| Crystal | Space group | System | Functional | Remark | Result |
|---|---|---|---|---|---|
| Ni4InSb | P-6m2 | neutral In-on-Sb antisite, 36-atom cell, from the pure elements | GGA-PBE | - | defect formation enthalpy ΔH$_f$ 0.21 eV |
| ordered Cd$_{0.25}$Zn$_{0.75}$Se$_{0.75}$Te$_{0.25}$ | Cm | - | SevenNet-0 (machine-learned potential) | - | bulk modulus B 47 GPa |
| PdZnMg$_2$ (110) | Fm$\bar{3}$m | 4.6 Å thick film | GGA-PBE | - | electronic density of states near the Fermi level (within about 0.2 eV) 0.528 states/eV per atom |
| C15 Ir$_2$Y | - | Zr$_{\mathrm{Y}}$ center, 25% Zr doping | r²SCAN | doubtful: the average over energy may be far from the value at the Fermi level itself, and can even change the other way | electronic density of states near the Fermi level (within about 0.4 eV) 0.698 states/eV per atom |
| ordered Sn$_{0.25}$Ge$_{0.25}$Si$_{0.5}$O$_2$ | C2 | - | LDA | - | V/N 12.8 Å³/atom |
| ordered Hf$_{0.25}$Zr$_{0.75}$ | P6$_3$/mmc | W$_{\mathrm{Hf}}$ center, 1 in every 6 substituted | GGA-PBEsol | - | a 6.308 Å; c-axis lattice parameter 5.077 Å; ⟨d$_{NN}$⟩ (dopant site, 12-fold coordination) 3.079 Å; volume change per atom -1.567 % |
| Zn4Te3S | P-43m | - | GGA-PBE | - | theoretical density 5.203 g/cm³; mean nearest-neighbour (NN) spacing 2.517 Å; a 5.999 Å; mean Te–neighbor distance (4 nearest neighbors) 2.657 Å; mean S–neighbor distance (4 nearest neighbors) 2.433 Å |
| Al$_6$Ni$_2$Rh$_2$PtIr | I4mm | - | MACE-MPA-0 (machine-learned potential) | - | E$_{form}$ -0.89 eV per atom |
| ordered Mg$_{0.6}$Zn$_{0.4}$O | - | (100)-oriented film, slab thickness ca. 13 Å, Miller indices {211} in the underlying cubic lattice, Sn substitution at the outermost Zn positions | GGA-PBEsol | - | valence band maximum below the vacuum level 5.00 eV |
| MnLaSi$_2$ | Cmcm | neutral V$_{\mathrm{Si}}$ center (3-fold site), 32-atom supercell | LAK | - | electronic density of states near the Fermi level (within about 0.4 eV) 0.529 states/eV per atom; spin polarization around the Fermi energy -9.86 %; cell spin magnetic moment 24.99 μ_B; largest local magnetic moment (spin contribution) 3.281 μ_B |
| ZnBe$_3$S$_2$Te$_2$ | R3m | - | vdW-DF-cx | doubtful | average electron effective mass 0.25 m0 |
| NbTaO$_5$ | C2/m | neutral V$_{\mathrm{O}}$ center (site 3 of 4), 28-atom supercell | LAK | - | cell spin magnetic moment 1.996 μ_B; largest local magnetic moment (spin contribution) 0.553 μ_B |